compound & symmetry & case & theory & remark & result \\
\hline
Y$_2$Mn$_2$O$_3$S$_2$ & I$\bar{4}$m2 & - & r2SCAN & - & largest atomic moment 3.84 μB; magnetisation 0.00 T; lead of parallel spins over the best other order -212 meV per magnetic atom \\
double perovskite Ca$_2$ScOsO$_6$ & - & - & r2SCAN & - & formation energy -2.79 eV per atom \\
Ba$_2$Ir$_2$S$_5$ & P1 & - & r2SCAN & - & computed least direct gap 1.66 eV \\
NiAs$_2$O$_6$ & P4$_2$/mnm & - & r²SCAN+U & - & computed least direct gap 1.24 eV \\
trizirconium tetranitride & Fd$\bar{3}$m & - & AFQMC on cohesion (with the RPA's size correction) & - & cohesive energy by AFQMC 7.15 eV per atom; share of the cohesive energy that comes from correlation 39 % \\
MnPdPt & Pmmm & - & r2SCAN & - & volume 14.8 Å³ per atom \\
S & Pnnm & (102) surface & r²SCAN+D4 & - & surface energy 0.12 J/m² \\
Bi$_4$TeS$_5$ & Pnma & - & r²SCAN+rVV10 & - & computed least direct gap 1.05 eV \\
MnScF$_7$ & Imma & - & r²SCAN+U & - & computed least direct gap 2.53 eV \\
LiHo$_3$S$_4$ & Pm$\bar{3}$m & - & r2SCAN & 4f moments left out & net magnetic moment 0.00 μB per atom \\
AsTeCl & Pnma & - & r²SCAN+rVV10 & - & bulk modulus 26 GPa \\
MgSi$_5$ & Cm & - & r2SCAN & - & computed band gap 0.00 eV \\
Fe$_6$NiRh$_4$Ga & P4/mmm & - & r2SCAN & - & density 9.46 g/cm³; energy above competing phases 23 meV/atom; cohesive energy 5.05 eV/atom; states at Fermi level 0.41 per eV per atom \\
Al$_2$Hf$_3$N$_5$ & P3m1 & - & r2SCAN & the magnetic order is undecided & net magnetic moment 0.00 μB per atom \\
manganese monogermanide & P4/mmm & (1 1 2) surface & r2SCAN & - & work function 4.22 eV \\
Na$_2$NbSe$_3$ & P$\bar{3}$1m & - & r²SCAN+rVV10 & the magnetic order is undecided & largest atomic moment 0.71 μB; magnetisation 0.09 T; size of the spin polarisation at Fermi level 100 %; lead of parallel spins over the best other order 3 meV per magnetic atom \\
LiRh$_2$Al & Fm$\bar{3}$m & - & r2SCAN & - & energy given off on taking up N2 2.80 eV per molecule; mass that the first step takes up as N2 1.7 % \\
Mn$_4$IrGa & P2$_1$/m & - & r2SCAN & - & density 9.50 g/cm³; energy above competing phases 14 meV/atom; cohesive energy 4.12 eV/atom; states at Fermi level 0.38 per eV per atom \\
LiV$_4$O$_6$ & Ia$\bar{3}$ & - & r2SCAN & - & formation energy -2.36 eV per atom \\
BaSrY$_2$S$_5$ & P4/mmm & - & r2SCAN & - & formation energy -2.25 eV per atom \\
orthorhombic calcium metaplumbate & - & - & HSE06 & - & computed least direct gap 1.71 eV; computed band gap with spin-orbit coupling 1.69 eV \\
HfBeB2 & Pnma & - & r2SCAN & - & formation energy -0.40 eV per atom \\
MnScThO$_5$ & Pc & - & r²SCAN+U & - & energy above competing phases 72 meV/atom \\
NbVN$_2$ & P6$_3$/mmc & - & r2SCAN & - & shear modulus 190 GPa; Young's modulus 468 GPa \\
Zr5C4Sb & R-3m & - & r2SCAN & - & bulk modulus 179 GPa \\
MnAlO2 & R-3m & (01-18) surface & r2SCAN & - & surface energy 1.55 J/m² \\
Hg$_2$PoTe & Pbam & - & r²SCAN+rVV10 & - & density 8.88 g/cm³; energy above competing phases 18 meV/atom; cohesive energy 1.69 eV/atom \\
lanthanum titanium trioxide & P4/mbm & - & r²SCAN+U & - & density 6.26 g/cm³ \\
copper(II) oxysulfate & Fddd & - & r²SCAN+U & - & largest altermagnetic splitting 0.34 eV; mean altermagnetic splitting 0.070 eV; lead of the best altermagnetic order over the best other 3.9 meV per magnetic atom \\
Zr2SnO5 & Cmcm & - & r²SCAN+rVV10 & - & volume 15.3 Å³ per atom \\
Cu$_5$FeRh$_6$O$_{13}$ & P$\bar{6}$m2 & - & r²SCAN+U & - & net moment per magnetic atom with spins free to turn 0.00 μB \\
Li3Mg2Ni2RuO8 & Cmm2 & - & r²SCAN+U & - & density 4.79 g/cm³; energy above competing phases 31 meV/atom \\